Calculated properties

Crystal; Space group; Case; Method; Remark; Result
monoclinic CaO2(010) slab; C2/c; 7.1 Å slab; HSE06; -; "mean distance to the nearest neighbour 1.733 Å; distance between the film's outermost nuclei 5.465 Å; shortest distance between two atoms 1.453 Å"
trigonal Ti3WAl2C2(11-20) slab; P3m1; 7.5 Å slab; MS-B86bl; -; density of states within about 0.2 eV of the Fermi level 0.548 states/eV per atom
rhombohedral Hf2ZnN(11-20) slab; R-3m; 8.0 Å slab; HSE06; -; density of states within about 0.2 eV of the Fermi level 0.380 states/eV per atom
tetragonal Na6S2O9; I4/mmm; N dopant on an O site (6-fold site), 1 of 18 replaced; r²SCAN; -; "reflectance at 589 nm 4.926 %; refractive index at 589 nm 1.570; extinction coefficient at 589 nm 0.006; refractive index at 193 nm 1.619; extinction coefficient at 193 nm 0.103"
cubic SnTe; -; Ni dopant on a Sn site, 1 of 16 replaced; r²SCAN; -; substitution energy 1.3 eV
rhombohedral HfTeH2(11-20) slab; R3m; 8.9 Å slab; HSE06; -; surface energy 0.6 J/m²
rhombohedral KNa2ScI6; R3; neutral vacancy on the I sublattice (site 1 of 2), 30 atoms per supercell; PBEsol; -; "net spin moment of the cell 1 μB; largest spin moment on one atom 0.339 μB"
Ba2SrCa; R3m; -; SevenNet-l3i5 (machine-learned potential); -; energy of formation 0.0 eV per atom
orthorhombic Mg5Zr3Ta; Imm2; -; PBEsol; -; bulk modulus 61 GPa
monoclinic CdHg3Zn2Te6; Pm; neutral Hg self-interstitial, 24-atom supercell, referenced to the pure elements; r²SCAN; -; defect formation energy 1.9 eV
FePTe; P21/c; neutral Te vacancy, 36-atom cell; r²SCAN; -; "net spin moment of the cell 2 μB; largest spin moment on one atom 1.101 μB"
tetragonal EuAu2Ge2; I4/mmm; -; LDA+U+SOC; -; "density of states within about 0.4 eV of the Fermi level 0.345 states/eV per atom; largest spin moment on one atom 6.690 μB; largest orbital moment on one atom, in size 0.040 μB"
rhombohedral Bi2S2Se; R-3m; -; LDA; -; energy of formation -0.4 eV per atom
monoclinic Ba2Pt2Ga2SnPbGe2; C2; -; HSE12s; -; computed band gap 0.0 eV
Rh4CuZnGa2; P4/mmm; Ag substituting for Cu, 1 in 4; PBEsol; doubtful: the average over energy may be far from the value at the Fermi level itself, and can even change the other way; density of states within about 0.4 eV of the Fermi level 0.650 states/eV per atom
beta-RhBi2; -; neutral O interstitial defect, 24 atoms per supercell; PBEsol; -; density of states within about 0.4 eV of the Fermi level 0.429 states/eV per atom
tetragonal VPd3Au12; P4/mmm; Zn dopant on a Pd site (site 2 of 2), 1 of 6 replaced; r²SCAN; -; "density of states within about 0.4 eV of the Fermi level 0.439 states/eV per atom; spin polarisation near the Fermi level 24.02 %; net spin moment of the cell 6.253 μB; largest spin moment on one atom 2.657 μB"
tetragonal TiNbCo4Al2; P-4m2; Ag dopant on a Ti site, 1 of 4 replaced; vdW-DF; doubtful: it includes the strain energy of another functional's geometry; substitution energy 1.5 eV
Pt7Ag5; C2/m; -; MACE-MPA-0 (machine-learned potential); -; lowest optical phonon at the zone centre (negative if imaginary) 61.52 cm⁻¹
CaMgAu2; R-3m; (10-10) surface, 9.4 Å film; MGGAC; -; density of states within about 0.2 eV of the Fermi level 0.398 states/eV per atom
tetragonal Ir5Ge7; I4mm; Fe dopant on an Ir site (5-fold site), 1 of 15 replaced; r2SCAN-L; doubtful: it includes the strain energy of another functional's geometry; substitution energy 0.9 eV
tetragonal V3Cr(110) slab; P4/mmm; 8.2 Å slab; PBEsol; -; work function 4.8 eV
tetragonal IrRh2Pt; P4/mmm; Au dopant on a Rh site, 1 of 16 replaced; r2SCAN-L; -; density of states within about 0.4 eV of the Fermi level 1.269 states/eV per atom
tetragonal Sc4ZrAg3; P4/mmm; neutral vacancy on the Ag sublattice (14-fold site), 32 atoms per supercell; r²SCAN; -; "mean outward shift of the defect site's first shell of neighbours -0.044 Å; largest shift of a host atom 0.149 Å"